DFT results

According to HSE06, AgAl3AsPS2 (Pmc21, No. 26) has a theoretical bandgap energy of 2.72 eV.
According to r2SCAN, gamma-MnS (P63mc, No. 186) has a net magnetization of 0.00 μB per atom.
At the r2SCAN+rVV10 level, AlInSb2 (Pna21, No. 33) shows a ρ of 5.04 g/cm^3, a decomposition energy ΔE_d (compound minus competing phases) of 7 meV atom⁻¹ and a cohesion energy of 3.21 eV atom⁻¹.
According to r2SCAN, BaF7Sb (P-1, No. 2) has a compression modulus of 31 GPa.
At the r2SCAN level, BrHMgO (P3m1, No. 156) shows a net magnetization of 0.00 μB per atom.
At the RPBE level, a (112)-oriented GeLaNi surface (I41md, No. 109) shows a RPBE ΔE_ads(*C) of 2.45 eV.
At the r2SCAN level, O3RaTa (Pm-3m, No. 221) shows a shear modulus G of 104 GPa and an elastic modulus (E) of 265 GPa.
At the r2SCAN level, HoNi4Sn (F-43m, No. 216) (remark: 4f moments left out) shows a net magnetization of 0.00 μB per atom.